amorphous InGaZnO4 (cooled at 3 K/ps), O atom (bonded to 1 In and 3 Zn; 3.36 Å from the defect) at an O vacancy (charge 0; the missing O was bonded to 1 Ga and 3 Zn; nearest metals Ga at 1.6 Å, Zn at 1.8 Å, Zn at 1.8 Å, Zn at 3.1 Å and Ga at 3.4 Å) by LAK on r²SCAN geometries (remark: such values missed their lab check; a learned potential made the glass) => quadrupole coupling C_Q of ¹⁷O 2.90 MHz